Calculated properties

With r2SCAN, we obtain for Co$_{3}$Ru (P$\bar{6}$m2) a reflectivity (450 nm) of 70 %, a reflectivity (550 nm) of 71 %, a reflectivity (633 nm) of 73 % and a reflectivity (650 nm) of 73 %.

With r2SCAN, we obtain for Cu$_{3}$AuGe (Cmcm) a reflectivity (450 nm) of 53 %, a reflectivity (550 nm) of 60 %, a reflectivity (633 nm) of 71 % and a reflectivity (650 nm) of 73 %.

With r2SCAN, we obtain for DyS2 (P4/nmm) a reflectivity (450 nm) of 13 %, a reflectivity (550 nm) of 43 %, a reflectivity (633 nm) of 61 % and a reflectivity (650 nm) of 62 %.

Calculations on NiPtCuZn (F-43m) with r2SCAN yield a reflectivity (450 nm) of 56 %, a reflectivity (550 nm) of 61 %, a reflectivity (633 nm) of 60 % and a reflectivity (650 nm) of 60 %.

Calculations on YCo$_{4}$Ga (F$\bar{4}$3m) with r2SCAN yield a reflectivity (450 nm) of 54 %, a reflectivity (550 nm) of 59 %, a reflectivity (633 nm) of 55 % and a reflectivity (650 nm) of 54 %.

Calculations on W$_{3}$Mo (Cmmm) with r2SCAN yield a reflectivity (450 nm) of 53 %, a reflectivity (550 nm) of 57 %, a reflectivity (633 nm) of 56 % and a reflectivity (650 nm) of 55 %.

With r2SCAN, we obtain for Sr$_{2}$Zn$_{3}$Si (Fmmm) a reflectivity (450 nm) of 34 %, a reflectivity (550 nm) of 59 %, a reflectivity (633 nm) of 66 % and a reflectivity (650 nm) of 67 %.

Calculations on Rh$_{3}$As$_{2}$ (P2$_{1}$/m) with r2SCAN yield a reflectivity (450 nm) of 52 %, a reflectivity (550 nm) of 52 %, a reflectivity (633 nm) of 53 % and a reflectivity (650 nm) of 52 %.

With r2SCAN, we obtain for Mg$_{5}$NiPd$_{2}$In$_{2}$ (P4/mbm) a reflectivity (450 nm) of 70 %, a reflectivity (550 nm) of 76 %, a reflectivity (633 nm) of 77 % and a reflectivity (650 nm) of 76 %.

With r2SCAN, we obtain for Y$_{3}$Rh$_{4}$B$_{4}$C$_{3}$ (I4/mmm) a reflectivity (450 nm) of 47 %, a reflectivity (550 nm) of 47 %, a reflectivity (633 nm) of 48 % and a reflectivity (650 nm) of 49 %.

With r2SCAN, we obtain for YAuIn$_{2}$ (I4/mmm) a reflectivity (450 nm) of 65 %, a reflectivity (550 nm) of 70 %, a reflectivity (633 nm) of 73 % and a reflectivity (650 nm) of 74 %.

With r2SCAN, we obtain for Pa$_{2}$H$_{2}$SeS (P$\bar{3}$m1) a reflectivity (450 nm) of 23 %, a reflectivity (550 nm) of 28 %, a reflectivity (633 nm) of 36 % and a reflectivity (650 nm) of 40 %.

With r2SCAN, we obtain for ScFeNiAl (F-43m) a reflectivity (450 nm) of 45 %, a reflectivity (550 nm) of 46 %, a reflectivity (633 nm) of 54 % and a reflectivity (650 nm) of 54 %.

With r2SCAN, we obtain for Sc2IrSi (Amm2) a reflectivity (450 nm) of 48 %, a reflectivity (550 nm) of 59 %, a reflectivity (633 nm) of 65 % and a reflectivity (650 nm) of 65 %.

With r2SCAN+rVV10, we obtain for CoGa$_{2}$Se$_{4}$ (P$\bar{3}$m1) a reflectivity (450 nm) of 29 %, a reflectivity (550 nm) of 30 %, a reflectivity (633 nm) of 27 % and a reflectivity (650 nm) of 26 %.

Calculations on Y$_{6}$C$_{2}$PTe$_{3}$ (C2/m) with r2SCAN yield a reflectivity (450 nm) of 31 %, a reflectivity (550 nm) of 36 %, a reflectivity (633 nm) of 37 % and a reflectivity (650 nm) of 37 %.